Within RPA@r2SCAN, In2Ti5 (space group C2/m, No. 12) is found to have an E_f of -0.2 eV atom⁻¹.

AgAuGa2O4 (space group C2) was studied in MGGAC, where its harmonic average of the effective mass of holes over crystal directions equals 0.985 m_0.